DFT results

At the PET-OMat-S (machine-learned potential) level, the (010) surface of TiPdSi2 (space group Pmc21) (9.5 Å film) shows a surface energy of 1.28 J/m².